(1-ethyl-1,4-cyclohexadiene)(ethylbenzene)ruthenium adsorbed on a full inhibitor layer of bis(dimethylamino)dimethylsilane (bound by SiMe2(NMe2)2 + H* → SiC4H12N* + C2H7N; 2.1 per nm²) on amorphous SiO2 with 4.1×10¹⁴ OH/cm² (1.45 nm² periodic slab model) was studied in HSE06-D3(BJ)//r²SCAN+rVV10 (remark: not checked against measurements; one patch of a glass that a learned potential made; the slab has a lower form), where its energy of molecular adsorption, with negative values meaning bound equals -0.93 eV.